PBEsol+DMFT predicts that the (110) surface of RhPtNi2 (P4mm) (7.5 Å film) has a calculated energy band gap of 0.00 eV.

HSE06 gives neutral Ni on the Si site in Ni₂BeSi (P4/mmm) (pure-element reservoirs, 32-atom supercell) (remark: doubtful: it includes the strain energy of another functional's geometry) a formation energy E_f of 0.50 eV.

GGA-PBEsol gives a neutral C vacancy in ZrHfCGe (P6̄m2) (supercell size: 32 atoms) a density of states within about 0.4 eV of the Fermi energy of 0.425 states/eV per atom.

r²SCAN gives a neutral native In interstitial in In₃RuY (Pm3̄m) (supercell size: 30 atoms) a density of states within about 0.4 eV of the Fermi energy of 0.363 states/eV per atom.

r²SCAN gives Sn at the Al position (5-fold site) in ordered BaIn₂.₅Al₁.₅ (C222) (1 of 9 replaced) a unit-cell edge length a of 6.882 Å, a b-axis lattice constant of 6.928 Å, a c-axis length of 11.72 Å, an average distance from the impurity site to the 5 nearest atoms of 2.931 Å and an atomic volume change ΔΩ/Ω0 of 1.393 %.

HISS+SOC predicts that BiInSe₂(101̄0) (R3̄m) (film thickness 11.0 Å) has a calculated energy band gap of 0.23 eV.

HSE06 predicts that the (010) surface of Rh6NiAl5 (Cmmm) (6.3 Å film) has a calculated energy band gap of 0.00 eV.

r²SCAN predicts that Cd at the Al position in Al₂Pt₇CaBa₂ (C2/m) (1 of 6 replaced) has an energy of substitution of 2.18 eV.